DFT results

Calculations on CO adlayer on Al-terminated NiAl(100) (A = 1.0 nm²) with rev-vdW-DF2 (remark: not checked against measurements; lies above a mixture of thinner and denser layers in rev-vdW-DF2) yield an integral adsorption energy per adsorbate at 6.0 nm⁻² (negative if bound) of -1.31 eV and an integral adsorption energy per adsorbate at 8.0 nm⁻² (negative if bound) of -1.10 eV.
With r2SCAN+rVV10//rev-vdW-DF2, we obtain for surface-bound NO on the (100) facet of iridium (A = 1.19 nm²) an integral adsorption energy per adsorbate at 11.8 nm⁻² (negative if bound) of -2.47 eV and an integral adsorption energy per adsorbate at 13.4 nm⁻² (negative if bound) of -2.37 eV.
With optB88-vdW//rev-vdW-DF2, we obtain for an adlayer of NO on Al-terminated Ni2Al3(10-11) (1.21 nm² cell) (remark: not checked against measurements; the surface itself rearranges) an integral adsorption energy per adsorbate at 9.9 nm⁻² (negative if bound) of -3.56 eV and an integral adsorption energy per adsorbate at 10.8 nm⁻² (negative if bound) of -3.34 eV.
With r2SCAN+rVV10//rev-vdW-DF2, we obtain for an adlayer of AlCl on Al/Cu-terminated η2-CuAl(001) (axes b < c < a) (1.23 nm² cell) (remark: not checked against measurements) an integral adsorption energy per adsorbate at 6.5 nm⁻² (negative if bound) of -2.50 eV and an integral adsorption energy per adsorbate at 8.1 nm⁻² (negative if bound) of -2.40 eV.